{"formula": "amorphous HfSiO4 with a Zr overlayer", "xc": "r2SCAN with HSE06 band edges", "remark": "a learned potential made the glass; doubtful", "p-type SBH [eV]": 4.783}
{"formula": "amorphous Al0.8Sc0.2O1.5/4H-SiC", "xc": "r2SCAN with hybrid band edges", "remark": "a learned potential made the glass", "valence band offset (barrier for holes) [eV]": 2.63}
{"formula": "amorphous Al2O3 with a crystalline W3HfN4 overlayer, with 7 O/nm² at the interface", "xc": "r2SCAN with HSE06 band edges", "remark": "a learned potential made the glass; doubtful", "p-type SBH [eV]": 2.643}
{"formula": "amorphous Pr2Zr2O7/4H-SiC", "xc": "r2SCAN with hybrid band edges", "remark": "a learned potential made the glass; 4f levels left out", "valence band offset (barrier for holes) [eV]": 2.08}
{"formula": "IrSi3 on amorphous HfO2", "xc": "r2SCAN with HSE06 band edges", "remark": "a learned potential made the glass; doubtful", "p-type SBH [eV]": 4.108}
{"formula": "amorphous HfO2 with a largely disordered HfPt overlayer, with 7 O/nm² at the interface", "xc": "r2SCAN with HSE06 band edges", "remark": "a learned potential made the glass; doubtful", "p-type SBH [eV]": 4.132}
{"formula": "crystalline HfMg on amorphous ZrO2 with 2 O/nm² between them", "xc": "r2SCAN with HSE06 band edges", "remark": "a learned potential made the glass; doubtful", "p-type SBH [eV]": 4.355}
{"formula": "amorphous ZrO2 with a crystalline Ru overlayer, with 7 O/nm² at the interface", "xc": "r2SCAN with HSE06 band edges", "remark": "a learned potential made the glass; doubtful", "p-type SBH [eV]": 2.519}
{"formula": "amorphous ZrO2 with a crystalline W3Ta overlayer, with 2 O/nm² at the interface", "xc": "r2SCAN with HSE06 band edges", "remark": "a learned potential made the glass; doubtful", "p-type SBH [eV]": 3.772}
{"formula": "amorphous HfSiO4 with a crystalline Ta3MoC4 overlayer", "xc": "r2SCAN with HSE06 band edges", "remark": "a learned potential made the glass; doubtful", "p-type SBH [eV]": 4.058}
{"formula": "Sc3La on amorphous Al2O3", "xc": "r2SCAN with HSE06 band edges", "remark": "a learned potential made the glass; doubtful", "p-type SBH [eV]": 4.949}
{"formula": "amorphous ZrO2 with a crystalline Hf3TaC4 overlayer", "xc": "r2SCAN with HSE06 band edges", "remark": "a learned potential made the glass; doubtful", "p-type SBH [eV]": 3.793}